Calculated properties

| formula | space group | method | lattice thermal conductivity along a at 600 K by the Boltzmann equation in r2SCAN [W/(m K)] | lattice thermal conductivity along b at 600 K by the Boltzmann equation in r2SCAN [W/(m K)] | lattice thermal conductivity along c at 600 K by the Boltzmann equation in r2SCAN [W/(m K)] | free path beyond which half of the heat is carried at 600 K by the Boltzmann equation in r2SCAN [nm] | mean lattice thermal conductivity with one isotope of each element at 600 K by the Boltzmann equation in r2SCAN [W/(m K)] | share of the heat-carrying phonons' scattering that is by four-phonon collisions at 600 K by the Boltzmann equation in r2SCAN [%] |
|---|---|---|---|---|---|---|---|---|
| Al10MgO16 | R3m, #160 | DFT (r2SCAN) | 11.80 | 11.80 | 10.66 | 38.2 | 11.43 | 4.0 |
| Sc2MgO4 | Fd-3m, #227 | DFT (r2SCAN) | 10.25 | 10.25 | 10.25 | 46.0 | 10.33 | 6.9 |
| AlSc3O6 | R-3, #148 | DFT (r2SCAN) | 8.52 | 8.52 | 7.43 | 23.0 | 8.16 | 5.0 |